Simulation summary

compound  symmetry  method  result
Ba3MgAg  Cmcm  r2SCAN  Ba–Mg nearest-neighbor distance 3.59 Å; Ba–Ag nearest-neighbor distance 3.60 Å
Rb2PdMoS4  Fddd  r²SCAN+rVV10  Mo–S nearest-neighbor distance 2.24 Å; Pd–S nearest-neighbor distance 2.40 Å; Rb–S nearest-neighbor distance 3.34 Å
Y<sub>8</sub>Ge<sub>3</sub>Se<sub>4</sub>S  #166  r2SCAN  Y–Ge nearest-neighbor distance 2.83 Å; Y–S nearest-neighbor distance 2.86 Å; Y–Se nearest-neighbor distance 2.94 Å
AuPd<sub>3</sub>Ta  #12  r2SCAN  Ta–Pd nearest-neighbor distance 2.67 Å; Pd–Au nearest-neighbor distance 2.73 Å